Calculated properties

bare (001)-oriented C54 TiSi₂ compared to amorphous HfO₂ having 6.7 OH sites per square nanometer, initial uptake of tetrakis(dimethylamido)hafnium after the inhibitor trimethoxy(propyl)silane (100 Pa; a layer with a one-molecule gap in each cell wherever it stays), precursor gas at 10 Pa by transition-state theory on optB88-vdW//r²SCAN+rVV10 (no better than guessing on published processes) (remark: r2SCAN+rVV10 missed its lab check on sticking probabilities; first steps on ideal surfaces, not a film's selectivity; one patch of a glass that a learned potential made; the limits are for a further step that takes 1 s or no time; the slab has a lower form; this approach missed its lab check on selectivity; uptake on TiSi2(001) is rough) => lower limit of the base-10 logarithm of the rate of uptake on TiSi₂(001) relative to that on HfO₂ at 150 °C 2.5, upper estimate of the log10 relative uptake rate, TiSi₂ (001) versus HfO₂, at 150 °C 7.7